Computed values

We ran r2SCAN on an O atom (bonded to 4 Zn; 3.05 Å from the defect) at an O vacancy (charge 0; the missing O was bonded to 4 Zn; nearest metals Zn at 1.4 Å, Zn at 1.4 Å, Zn at 1.7 Å, Zn at 3.1 Å and Zn at 3.4 Å) in amorphous Ga-Zn oxide (Ga:Zn = 1:2) (remark: not checked against measurements; a learned potential made the glass; with the core hole its sign may differ) and found that its initial-state O 1s binding-energy shift (relative to its element's mean in the defect-free film) is 0.42 eV and its initial-state O 1s binding-energy shift (relative to the same atom without the defect) is -0.40 eV.
When a Zn atom (bonded to 4 O; 3.05 Å from the defect) at an O vacancy holding one H (charge +1; as H on metal; the missing O was bonded to 2 In and 2 Zn; nearest metals Zn at 1.7 Å, In at 2.0 Å, In at 2.6 Å, Zn at 2.8 Å and Zn at 3.0 Å) in amorphous indium gallium zinc oxide with an atomic ratio of In:Ga:Zn = 5:1:6 is calculated with r2SCAN (remark: such values missed their lab check; a learned potential made the glass), the quadrupole coupling C_Q of ⁶⁷Zn is 13.4 MHz and the field-gradient asymmetry η is 0.20.
We ran transition-state theory on r2SCAN+rVV10 on the reaction Ti-O + CH3OH → Ti-OCH3 + H-O of one molecule with one Ti-O bond in TiO2 glass (single 1.84 Å bond picked for low TS energy, attacked Ti 6-fold coordinated by O, leaving O 2-fold coordinated by Ti, bond angle at that O 101°) (remark: not checked against measurements; a learned potential made the glass; other bonds change too; may be several orders of magnitude too high; the search is unsure in glasses with a metal; includes a lasting rearrangement of the glass; no tunnelling or back reaction) and found that its log10 of the rate per bond in s⁻¹ (in equilibrium with the gas at 1 bar, 25 °C) is -1.7.
When a Na_Si center in zinc-blende Ge0.5Si0.5 (ordered host, 1×10²⁰ defects per cm³ in charge state 0, spin 2S = 1) is calculated with HSE06 (partly with r2SCAN force constants) + T-matrix and Boltzmann transport (remark: the same calculation in r2SCAN missed its lab check; leaves out scattering by the defect's spin or reorientation; may not be converged in the phonon mesh; the change in the bonds probably reaches beyond the atoms calculated; rough, as its spin state depends on the k-points; the real, disordered material conducts heat much less well; rough, as an atom is too loosely held to be harmonic), the lattice thermal conductivity at 300 K (free paths limited by boundaries to 20 nm) is 7.22 W/(m K), the lattice thermal conductivity at 300 K (free paths limited by boundaries to 100 nm) is 13.3 W/(m K) and the lattice thermal conductivity at 300 K (free paths limited by boundaries to 1000 nm) is 21.0 W/(m K).
We ran rev-vdW-DF2 on the band of the antisymmetric C-H stretch of CH3 bonded to O (the higher in wavenumber of 2 such; 3 modes per cell) at the reacting site after the step O-H* + O-Hf(OMe)3* → (O)2Hf(OMe)2* + MeOH (earlier: Hf(OMe)4 monomer binds at O-H and loses OMe as MeOH) on amorphous SiO2 with a surface OH density of 4.1 nm⁻² (cell area 1.5 nm²) (remark: such values missed their lab check in r2SCAN+rVV10; one small patch, and a learned potential made the glass; the product may have lower forms) and found that its harmonic wavenumber (intensity-weighted mean) is 2983 cm-1.
We ran r2SCAN on a Si dangling bond (two Si and one O back bonds) near the interface of Al-doped HfO2/SiO2/Si(001) (0.4 Å into the Si from interface 4, the lower (001) face of Si against SiO2, total charge 0, reaction: Si• + H2 → Si-H + H) (remark: one path at one site in one model; the released atom ends up bonded, not free; an end point may not be fully relaxed; more than one step, with one saddle converged; the same calculation in HSE06 missed its lab check) and found that its energy of the transition state relative to the neutral dangling bond alone and H2 in the gas is 0.95 eV.
When the reaction Si3H8* + Br* → SiH3SiH2SiH2* + HBr* on Si-terminated HfSi(210) (axes b < c < a) is calculated with harmonic transition-state theory on optB88-vdW//rev-vdW-DF2 (remark: the same calculation in rev-vdW-DF2 missed its lab check on barriers; an adsorbate has partly split; close to its periodic image, so may depend on the cell's size; a much lower path may exist; the path's real top is probably higher; only an estimate, as no saddle converged), the log10 of the forward rate constant in s⁻¹ (200 °C, per site at unit coverages) is -12.2, the log10 of the forward rate constant in s⁻¹ (300 °C, per site at unit coverages) is -7.5, the log10 of the forward rate constant in s⁻¹ (400 °C, per site at unit coverages) is -4.2 and the log10 of the backward rate constant in s⁻¹ (300 °C, per site at unit coverages) is 3.2.
We ran PBE0-D3(BJ)//ωB97X-D3(BJ) on the gas-phase protolysis Pt(CH3)(cod)I + HI → Pt(cod)I2 + CH4 (cod: 1,5-cyclooctadiene) (remark: the same calculation in ωB97M-V missed its lab check on transition metals' reaction enthalpies) and found that its reaction enthalpy at 298 K is -127.8 kJ/mol.
When the (Li_Ga + B_Ga) complex in wurtzite GaN (q = -1, S = 1/2, approximately C1 symmetry) is calculated with DD-PBE0 on HSE06 geometries, the net spin on all the B atoms is -0.01 electrons, the net spin on all the Ga atoms is 0.00 electrons, the net spin on all the Li atoms is 0.02 electrons and the net spin on all the N atoms is 1.00 electrons.
We ran r2SCAN on a Ga atom (with a share of the trapped electrons; neighbours O at 1.88, 1.88 and 1.89 Å; nearest metal In at 2.61 Å; 3.06 Å from the defect) at interstitial H (charge -1; as a hydroxyl; nearest metals Ga at 2.3 Å, In at 2.5 Å, In at 2.5 Å, In at 2.8 Å and Ga at 3.1 Å) in amorphous In-Ga-O with In:Ga = 1:2 (remark: such values missed their lab check; a learned potential made the glass; metals trap two of the electrons, and in HSE06 such forms are almost never as stable as charge +1; includes a lasting rearrangement of the glass) and found that its quadrupole coupling C_Q of ⁷¹Ga is 27.9 MHz and its field-gradient asymmetry η is 0.35.
We ran DD-PBE0 on HSE06 geometries on the (Si_N + Si_N) complex in beta-Si3N4 (charge -1, spin 1/2, on the N site with 3 Si at a mean 1.73 Å and the N site with 3 Si at a mean 1.73 Å, about C1 symmetry, nucleus: Si with 3 N at 1.75 to 1.81 Å and 1 Si at 2.17 Å, with the most spin) (remark: this charge is never the stable one) and found that its net spin on the atom (in its Voronoi cell) is 0.246 electrons.
We ran r2SCAN on AsGaIn≡As• near Al2O3 on As-terminated In0.5Ga0.5As(001) (1.4 Å into the In0.5Ga0.5As from interface 2, the lower As-terminated (001) face of In0.5Ga0.5As against Al2O3, total charge 0, reaction: As-H → H in one of that atom's back bonds) (remark: one path at one site in one model; the bonds that change differ from those named; the reactants have a lower arrangement; not checked against measurements) and found that its energy of the initial state relative to the neutral passivated site alone is 0.31 eV.